DFT results

[DFT-r2SCAN] triclinic Ta16CoZn7N32 in P1, No. 1: calculated E_gap = 0.97 eV
[HSE06 with spin-orbit coupling] monoclinic BiCsSiS4 in P21/c, No. 14: calculated E_gap = 2.62 eV
[DFT-HSE06] monoclinic Ta12BiGd3O36 in Cm, No. 8: calculated E_gap = 4.51 eV
[DFT-HSE06] Zn5SeS4 in I-4m2: calculated E_gap = 3.11 eV
[DFT-r2SCAN] hexagonal AlSc3N2 in P63/mmc, No. 194: calculated E_gap = 0.00 eV
[DD-r²SCANH with spin-orbit coupling] monoclinic LiInW2O8 (lithium indium tungstate) in C2/c, No. 15: calculated E_gap = 5.48 eV
[DFT-HSE06] Cu3AuAl4Te8 in P1: calculated E_gap = 2.01 eV
[DFT-HSE06] orthorhombic Hg2TeO5 in Pna21, No. 33: calculated E_gap = 1.86 eV
[DFT-HSE06] ZnTiNb2O8 in P2: calculated E_gap = 4.14 eV
[DFT-HSE06] triclinic AgTe5 in P-1, No. 2: calculated E_gap = 0.00 eV
[DFT-HSE06] Cd3SeS2 in Fdd2: calculated E_gap = 1.89 eV
[DD-r²SCANH with spin-orbit coupling] orthorhombic SnGeO4 in Cmmm, No. 65: calculated E_gap = 4.10 eV
[DFT-HSE06] petedunnite (CaZnSi2O6) in C2/c: calculated E_gap = 6.17 eV
[G0W0 with spin-orbit coupling] AgCd2GaSe4 in Cm: calculated E_gap = 0.50 eV [measured: AgCd2GaSe4 (phase not stated): band gap 1.7 eV (293 K, approximate value)]
[DFT-HSE06] orthorhombic UPb3O6 in Pnma, No. 62: calculated E_gap = 2.85 eV
[DFT-HSE06] Mg2ZnAs2 in P3m1: calculated E_gap = 1.14 eV